Ru7IrSi8 [Fmmm] | HSEsol (remark: doubtful) | density of states within about 0.4 eV of the Fermi energy: 0.155 states/eV per atom
Ba5Hf4S13 [I4/mmm], Pb substituting for Ba (site 2 of 3), 1 in 10 | r²SCAN | ΔE_sub: 4.73 eV
Mg4Ag2Cu [R-3m] | r2SCAN+SOC | density of states within about 0.4 eV of the Fermi energy: 0.311 states/eV per atom
Ni2AuGa [P4/mmm] | HSE (remark: doubtful: the average over energy may be far from the value at the Fermi level itself, and can even change the other way) | density of states within about 0.4 eV of the Fermi energy: 0.290 states/eV per atom
VPd₃Cu₂ (101) surface [P4/mmm], 13.2 Å film | rMS-RPBEl (remark: doubtful: it includes the strain energy of another functional's geometry) | surface energy γ: 1.82 J/m²
Hf₄TaSe₁₀ [P3̄m1], Cl_Se defect (site 1 of 5), 1 in 40 | PET-MAD-S 1.6 (machine-learned potential) (remark: doubtful: it includes the strain energy of another functional's geometry) | ΔE_sub: -0.65 eV
ZrFe [Pm-3m], neutral H interstitial, 32-atom cell | r²SCAN | maximum host-atom displacement: 0.104 Å
Lu₂Te₃ [R3̄] | HISS | computed band gap: 1.91 eV